DFT results

r2SCAN+rVV10 gives a Pt atom (bonded to 4 C, and to 3 Ru of the surface) of intact adsorbed Pt(MeCp)Me3 on clean (0001) surface of ruthenium (adsorbate coverage of 0.99 per nm²) (remark: partly dissociated, with a bond stretched by over 18%; at best metastable, as a reacted form is lower) a min. Pt-C bond distance of 2.11 angstrom, a length of the longest platinum–carbon bond of 2.21 angstrom, a shortest adsorbate–surface Pt–Ru distance of 2.66 angstrom, a max. Pt-Ru bond length (adsorbate-substrate) of 2.86 angstrom and a height z (z = 0 at the top heavy atom of the adsorbate-free surface) of 2.3 angstrom.